Crystal; Case; Functional; Remark; Result
conversion of adsorbed HCOOH to adsorbed COOH plus adsorbed hydrogen on Ru(0001) covered beforehand by 0.6 p-cymene per nm²; 1.59 nm² cell, cymene: p-cymene; harmonic transition-state theory on rev-vdW-DF2; "this method missed its lab check on clean surfaces' barriers; any barrier to entering the layer is left out"; common logarithm of the reaction probability per surface collision from the gas phase at 300 °C, layer blocking not included 0.0
HCOOH* → COOH* + H* on Ir(111) precovered with 2.9 CH₂CHCH₂/nm²; supercell area of 1.03 nm²; harmonic transition-state theory on r2SCAN+rVV10//rev-vdW-DF2; "the same calculation in rev-vdW-DF2 missed its lab check on clean surfaces' barriers; any barrier to entering the layer is left out"; common logarithm of the reaction probability per surface collision from the gas phase at 300 °C, layer blocking not included -3.1
reaction Al(CH3)2Cl* → Al(CH3)2* + Cl* on Al-terminated θ-CuAl2(001) precovered with 2.2 Me-amd per nm²; 1.83 nm² cell, Me-amd: N,N'-dimethylacetamidinate; harmonic transition-state theory on r2SCAN+rVV10//rev-vdW-DF2; "the same calculation in rev-vdW-DF2 missed its lab check on clean surfaces' barriers; the layer has a lower arrangement that the search missed; counts from the reactant's rearranged layer; the top may be too high, as its layer is in a higher form than the reactant's; may be too fast, as any rise to the separated fragments isn't counted"; common logarithm of the reaction probability per surface collision from the gas phase at 300 °C, layer blocking not included 0.0
dissociation of adsorbed Mo(CH₂CHCH₂)₄ into adsorbed Mo(CH₂CHCH₂)₃(CH₂CHCH) and H on O-precovered Mo(110) (11.4 O atoms per nm²); supercell area of 1.75 nm²; harmonic transition-state theory on RPBE//rev-vdW-DF2; "the layer has a lower arrangement that the search missed; the layer rearranges into a higher form than its reference, and a lower one may exist; a lower path may have been missed; may be too fast, as any rise to the separated fragments isn't counted"; common logarithm of the reaction probability per surface collision from the gas phase at 300 °C, layer blocking not included -24.2
HCl* decomposition into Cl* and H* on the Si-terminated (101̄2) surface of NbSi₂ precovered with 13.7 O atoms per nm²; supercell area of 1.53 nm²; harmonic transition-state theory on rev-vdW-DF2; "this method missed its lab check on clean surfaces' barriers; the layer has a lower arrangement that the search missed; the surface itself rearranges; counts from the reactant's rearranged layer; the top may be too high, as its layer is in a higher form than the reactant's; may include a further rebuilding of the surface; a lower path, on which other bonds change too, may exist; any barrier to entering the layer is left out; no saddle, as the path falls straight to the products"; common logarithm of the reaction probability per surface collision from the gas phase at 300 °C, layer blocking not included -1.4
the reaction MoOCl4* → MoCl4* + O* on Si-terminated tetragonal MoSi2(112) precovered with 6.5 Cl per nm²; 1.24 nm² cell; harmonic transition-state theory on optB88-vdW//rev-vdW-DF2; "the same calculation in rev-vdW-DF2 missed its lab check on clean surfaces' barriers; the surface itself rearranges; the layer rearranges into a higher form than its reference, and a lower one may exist; may include a further rebuilding of the surface; the barrier may be far too high, as the top wasn't joined to the reactant; any barrier to entering the layer is left out; no saddle, as the path falls straight to the products; may be too fast, as any rise to the separated fragments isn't counted"; common logarithm of the reaction probability per surface collision from the gas phase at 300 °C, layer blocking not included -0.5
reaction Ni(iPr-amd)2* → Ni(CH3CH(CH3)NC(CH2)NCH(CH3)CH3)(iPr-amd)* + H* on Ni/Si-terminated NiSi(111) precovered with 1.3 N(CH3)2 per nm²; 1.54 nm² cell, iPr-amd: N,N'-diisopropylacetamidinate; harmonic transition-state theory on RPBE//rev-vdW-DF2; may be too fast, as any rise to the separated fragments isn't counted; common logarithm of the reaction probability per surface collision from the gas phase at 300 °C, layer blocking not included -32.7
surface reaction SiHCl₃_ad → SiCl₃_ad + H_ad on Si-terminated TaSi₂(101̄2) in the presence of 7.9 coadsorbed Cl per nm²; supercell area of 1.53 nm²; harmonic transition-state theory on r2SCAN+rVV10//rev-vdW-DF2; "the same calculation in rev-vdW-DF2 missed its lab check on clean surfaces' barriers; the surface itself rearranges; counts from the reactant's rearranged layer; the top may be too high, as its layer is in a higher form than the reactant's; may include a further rebuilding of the surface; may be too fast, as any rise to the separated fragments isn't counted"; common logarithm of the reaction probability per surface collision from the gas phase at 300 °C, layer blocking not included -16.8
AlI₃* → AlI₂* + I* on a RhAl(110) slab (Al/Rh-terminated) with a preadsorbed I coverage of 4.9 nm⁻²; supercell area of 1.01 nm²; harmonic transition-state theory on optB88-vdW//rev-vdW-DF2; "the same calculation in rev-vdW-DF2 missed its lab check on clean surfaces' barriers; the barrier may be too high, as the path starts above the reactants' lowest state; any barrier to entering the layer is left out; no saddle, and the path may rise further; may be too fast, as any rise to the separated fragments isn't counted"; common logarithm of the reaction probability per surface collision from the gas phase at 300 °C, layer blocking not included -3.5
reaction TiCpCl3* → TiCpCl2* + Cl* on Si-terminated C54-TiSi2(111) precovered with 17.6 Ti per nm²; supercell area of 1.36 nm²; harmonic transition-state theory on RPBE//rev-vdW-DF2; may be too fast, as any rise to the separated fragments isn't counted; log10 γ at 300 °C, γ = reaction probability per gas-surface collision 0.0
reaction NiCp(NO)* → Ni(NO)* + (Cp)* on Ni-terminated δ-Ni2Si(100) (axes b < a < c) precovered with 7.6 H per nm²; supercell area of 1.05 nm²; harmonic transition-state theory on optB88-vdW//rev-vdW-DF2; "the same calculation in rev-vdW-DF2 missed its lab check on clean surfaces' barriers; the barrier may be too high, as the path starts above the reactants' lowest state; the layer rearranges into a higher form than its reference, and a lower one may exist; may be too fast, as any rise to the separated fragments isn't counted"; common logarithm of the reaction probability per surface collision from the gas phase at 300 °C, layer blocking not included 0.0
surface reaction H₂O_ad → OH_ad + H_ad on Si-terminated Mo₃Si(110) in the presence of 17.7 coadsorbed O per nm²; supercell area of 1.35 nm²; harmonic transition-state theory on RPBE//rev-vdW-DF2; "the layer has a lower arrangement that the search missed; the barrier may be far too high, as the path may not begin at the reactant's lowest pose; the surface itself rearranges; counts from the reactant's rearranged layer; the top may be too high, as its layer is in a higher form than the reactant's; may include a further rebuilding of the surface; only an estimate, as no saddle converged; may be too fast, as any rise to the separated fragments isn't counted"; common logarithm of the reaction probability per surface collision from the gas phase at 300 °C, layer blocking not included -16.4
H₂O₂* → OOH* + H* on Rh(111) precovered with 9.9 CO/nm²; supercell area of 1.01 nm²; harmonic transition-state theory on RPBE//rev-vdW-DF2; -; common logarithm of the reaction probability per surface collision from the gas phase at 300 °C, layer blocking not included -16.8
the reaction AlH(CH3)2* → Al(CH3)2* + H* on Al/Ni-terminated NiAl(110) precovered with 2.4 acac per nm²; 1.64 nm² cell, acac: acetylacetonate; harmonic transition-state theory on RPBE//rev-vdW-DF2; -; common logarithm of the reaction probability per surface collision from the gas phase at 300 °C, layer blocking not included -2.9
WO₂F₂* dissociation into WO₂F* and F* on the Si-terminated (112) surface of tetragonal WSi₂ with 4.8 preadsorbed O atoms per nm²; supercell area of 1.24 nm²; harmonic transition-state theory on RPBE//rev-vdW-DF2; "the barrier may be too high, as the path starts above the reactants' lowest state; the saddle has no imaginary mode on a rigid slab; the surface itself rearranges; any barrier to entering the layer is left out"; common logarithm of the reaction probability per surface collision from the gas phase at 300 °C, layer blocking not included 0.0
reaction Pt(CH3)2(CO)2* → Pt(CH3)2(CO)* + CO* on Si-terminated PtSi(011) (axes b < a < c) precovered with 17.7 Pt per nm²; supercell area of 1.58 nm²; harmonic transition-state theory on optB88-vdW//rev-vdW-DF2; "the same calculation in rev-vdW-DF2 missed its lab check on clean surfaces' barriers; may be too fast, as any rise to the separated fragments isn't counted"; log10 γ at 300 °C, γ = reaction probability per gas-surface collision 0.0
SiH₄* dissociating to SiH₃* + H* on Co/Si-terminated CoSi(100) at 2.6 acac/nm²; 1.56 nm² cell, acac: acetylacetonate; harmonic transition-state theory on rev-vdW-DF2; "this method missed its lab check on clean surfaces' barriers; the barrier may be too high, as the path starts above the reactants' lowest state; any barrier to entering the layer is left out"; common logarithm of the reaction probability per surface collision from the gas phase at 300 °C, layer blocking not included -0.1
the reaction RhCl3* → RhCl2* + Cl* on Si-terminated MnP-type RhSi(011) (axes b < a < c) precovered with 7.6 CH3 per nm²; 1.58 nm² cell; harmonic transition-state theory on RPBE//rev-vdW-DF2; "the layer rearranges into a higher form than its reference, and a lower one may exist; the search may have missed a lower arrangement of the layer; may be too fast, as any rise to the separated fragments isn't counted"; common logarithm of the reaction probability per surface collision from the gas phase at 300 °C, layer blocking not included -9.0
the reaction SiH2Cl2* → SiHCl2* + H* on Ru/Si-terminated CsCl-type RuSi(110) precovered with 14.4 Si per nm²; 0.97 nm² cell; harmonic transition-state theory on RPBE//rev-vdW-DF2; -; log10 γ at 300 °C, γ = reaction probability per gas-surface collision -12.3
the reaction Ru(chd)(CO)3* → Ru(cyclo[CH2CHCHCHCHCH])(CO)3* + H* on Al-terminated RuAl(100) precovered with 16.1 H per nm²; 1.61 nm² cell, chd: 1,3-cyclohexadiene; harmonic transition-state theory on RPBE//rev-vdW-DF2; "any barrier to entering the layer is left out; may be too fast, as any rise to the separated fragments isn't counted"; common logarithm of the reaction probability per surface collision from the gas phase at 300 °C, layer blocking not included -16.4